LAK ΔSCF on r2SCAN geometries run on a-InGaZnO (In:Ga:Zn = 3:2:1), Ga atom (neighbours O at 1.83, 1.89, 1.95 and 2.08 Å; H at 1.79 Å; nearest metal In at 3.06 Å; 1.79 Å from the defect) at an O vacancy holding one H (charge +1; as H on metal; the missing O was bonded to 1 In, 1 Ga and 1 Zn; nearest metals Ga at 1.8 Å, In at 2.1 Å, Zn at 2.3 Å, Ga at 3.1 Å and In at 3.7 Å) (remark: not checked against measurements; a learned potential made the glass; without the cell's charged background, about 0.2 eV higher per unit of positive charge) finished: Ga 2p chemical shift in binding energy, referenced to the average of all Ga sites in the defect-free film = 0.46 eV
r2SCAN on HSE06 geometries run on 4H-silicon carbide, rhodium dopant on a silicon site, 4H polytype, charge -2, spin 3/2, on the hexagonal site of Si, about C3v symmetry, nucleus: C with 4 Si at 1.86 to 1.91 Å, 4.77 Å from the atom with the most spin, mean of 9 alike finished: integrated spin magnetization in the atom's Voronoi volume = 0.021 electrons
rev-vdW-DF2 run on solid Dy(hfac)3(C4H6N2)2 (C4H6N2 has SMILES Cn1ccnc1), molecular crystal, space group C2/c, 2 formula units per primitive cell, an ordered model of a disordered crystal (remark: the volume may be wrong, to judge by measurements) finished: mean Dy–O bond distance = 2.352 angstrom, mean Dy–N bond distance = 2.455 angstrom, closest intermolecular F···H contact = 2.34 angstrom, smallest intermolecular C–C separation = 3.37 angstrom, closest intermolecular F···C contact = 3.12 angstrom, closest intermolecular Dy···C contact = 4.37 angstrom
r²SCAN run on titanium disilicide (TiSi₂) (Cmcm, #63), phosphorus at an interstitial site, non-ground-state site, P occupying an Si site and displacing that Si, CN 3 Si / 4 Ti, host Si off lattice sites, d = 0.38 Å to nearest ideal Si site (remark: not checked against measurements; the lowest interstitial has a host atom off its site, which may take a high barrier to reach) finished: energy above the r2SCAN most stable configuration, P neighboured by 2 Si and 6 Ti with host Si shifted from its lattice positions, ZPE not included = 0.06 eV
binary-encounter-Bethe (BEB) theory on G0W0 levels//ωB97X-D3(BJ) run on gaseous Si(nPr)F3, name: trifluoro(propyl)silane (remark: this method missed its lab check) finished: total electron ionization (EI) cross-section maximum = 13.8 Å²
rev-vdW-DF2 run on atomic H adsorbed on Ni-terminated δ-Ni2Si(100) (axes b < a < c) precovered with 22.9 Ni per nm², 1.05 nm² cell (remark: this method missed its lab check on clean surfaces) finished: ΔE_f (vs. H₂(g)) = -0.46 eV, change in adsorption energy relative to the clean surface (positive = weaker binding) = -0.19 eV
PBEsol with a finer k-mesh on r2SCAN+rVV10 geometries run on short-circuited Mo(110)/Hf₀.₅Zr₀.₅O₂(001)/Mo(110) capacitor with a polar Pca2_1 film, 8 cation planes, ordered alloy, strained bcc molybdenum electrodes, atomically sharp interfaces, single domain, cubic-fluorite-referenced polarization pointing from the bottom to the top electrode, one additional H atom between cation planes 1 and 2 from the bottom, areal density one per 79 Å², net charge zero (remark: not checked against measurements) finished: hydrogen insertion energy referenced to H₂ at 0 K, uncorrected = 0.68 eV
DD-PBE0 on HSE06 geometries run on α-gallium nitride, complex of a magnesium dopant on a gallium site and a manganese dopant on a gallium site, charge +1, spin 1, about Cs symmetry, nucleus: Ga with 4 N at 1.92 to 2.04 Å, 3.2 Å from the atom with the most spin, mean of 2 alike finished: C_Q(⁶⁹Ga) = 26.5 MHz, integrated spin magnetization in the atom's Voronoi volume = 0.008 electrons
r²SCAN run on amorphous Ga-Zn oxide (Ga:Zn = 1:2), O atom (bonded to 1 Ga and 2 Zn at 1.81 to 1.98 Å) (the lower in coupling of 2 such), defect-free, quenched sample 4 (remark: such values missed their lab check; a learned potential made the glass) finished: C_Q(¹⁷O) = 4.60 MHz, EFG asymmetry parameter η = 0.43
HSE run on MgO (Fm-3m), Ag on Mg's site, charge 0, spin 1/2, about D4h symmetry, nucleus: O with 5 Mg at 1.99 to 2.12 Å and 1 Ag at 2.26 Å, 2.26 Å from the atom with the most spin, mean of 4 alike finished: ¹⁷O isotropic hyperfine coupling constant = -12.6 MHz, electron–nuclear dipolar coupling constant T for ¹⁷O (A∥ = A_iso + 2T) = -7.83 MHz, oxygen-17 quadrupole coupling constant (QCC) = -1.00 MHz, EFG asymmetry parameter η = 0.09, integrated spin magnetization in the atom's Voronoi volume = 0.041 electrons, s contribution to the site's PAW-sphere spin magnetisation = 0.002 electrons
r²SCAN run on germanium dangling bond with two O back-bonds and one Ge back-bond near the GeO₂/Ge(001) interface (model no. 2), 1.1 Å into the amorphous GeO2 from interface 1, total charge 0, reaction: Ge-H → H in one of that atom's back bonds (remark: one path at one site in one model; the bonds that change differ from those named; not checked against measurements) finished: forward reaction barrier = 1.67 eV, reverse energy barrier = 0.93 eV, reaction energy = 0.73 eV
HSE run on rhombohedral yttrium oxyfluoride, cobalt dopant on an yttrium site, each chemical potential set to the energy per atom of the pure element (remark: a hybrid suits this metal reservoir poorly; not checked against measurements) finished: defect formation energy E^f for a mid-gap Fermi level = 6.55 eV, equilibrium charge state for a mid-gap Fermi level = -1 e, defect formation energy ΔH_D,q (q = +1, E_F = E_V) = 6.33 eV, defect formation energy ΔH_D,q (q = 0, E_F = E_V) = 7.39 eV, defect formation energy ΔH_D,q (q = -1, E_F = E_V) = 9.87 eV, defect formation energy ΔH_D,q (q = -2, E_F = E_V) = 15.35 eV